Calculated properties

Formula & Case & Method & Remark & A$_{iso}$(⁷⁵As) [MHz] & ⁷⁵As dipolar hyperfine coupling A$_{dip}$ (A∥ = A$_{iso}$ + 2A_dip) [MHz] \\
\hline
zincblende gallium arsenide & tellurium substitutional on arsenic next to a vacant gallium site, charge -1, spin 1/2, about Cs symmetry, nucleus: As with 4 Ga at 2.45 to 2.48 Å, 4.06 Å from the atom with the most spin, mean of 2 alike & PBEsol on HSE06 geometries & sensitive to the k-mesh; the isotropic part lacks core polarization; in a test radical the isotropic part was over 25% off the all-electron value & 16.7 & 16.6 \\